Computed values

PET-OMat-S (machine-learned potential) gives Bi3Sb2Te (P-3m1, No. 164) (remark: doubtful: it relaxed to a cell whose proportions differ from the given one's by over 8%; without LO-TO splitting) a top zone-centre optical mode of 123 cm⁻¹. r²SCAN predicts that ZrAg2SeTe2 (Cmc2_1, No. 36) (remark: without LO-TO splitting) has a top zone-centre optical mode of 267 cm⁻¹. GGA-PBEsol predicts that ordered CuBS1.5Se0.5 (C2, No. 5) ((001)-plane biaxial strain: +2%, cell clamped out of plane) (remark: without LO-TO splitting) has a top zone-centre optical mode of 614 cm⁻¹. SevenNet-l3i5 (machine-learned potential) predicts that Rh2Ni3 (Immm) (remark: without LO-TO splitting) has a top zone-centre optical mode of 231 cm⁻¹. GGA-PBEsol gives ordered AlAs0.6Sb0.4 (I-4m2, No. 119) (remark: without LO-TO splitting) a top zone-centre optical mode of 361 cm⁻¹. GGA-PBEsol gives Ge5Si2C (Cmm2, No. 35) (pressure: 8 GPa) (remark: without LO-TO splitting) a top zone-centre optical mode of 653 cm⁻¹. PET-OMat-S+D3(BJ) (machine-learned potential) gives CdCu2GeTeSe3 (Cm) (on the lattice of MgCu2GeTeSe3) (remark: without LO-TO splitting) a top zone-centre optical mode of 266 cm⁻¹. r²SCAN predicts that AuRbS (Cmcm, No. 63) (remark: without LO-TO splitting) has a top zone-centre optical mode of 324 cm⁻¹. r²SCAN gives HgLi2SiS2Se2 (C2, No. 5) (remark: without LO-TO splitting) a top zone-centre optical mode of 517 cm⁻¹. rVV10 gives Sn2HfS5Se (P3m1, No. 156) (at the lattice parameters of HfTi2S5Se) (remark: without LO-TO splitting) a top zone-centre optical mode of 368 cm⁻¹. GGA-PBEsol predicts that ordered Cd0.375Hg0.25Zn0.375S (P3m1, No. 156) (pressure: 4.5 GPa) (remark: without LO-TO splitting) has a top zone-centre optical mode of 361 cm⁻¹. r²SCAN predicts that Ti2Ba3O7 (Fmm2, No. 42) (remark: without LO-TO splitting) has a top zone-centre optical mode of 616 cm⁻¹.